Simulation summary

PtZnGa (Cm) was studied in r²SCAN, where its states at Fermi level with spin-orbit coupling equals 0.35 per eV per atom.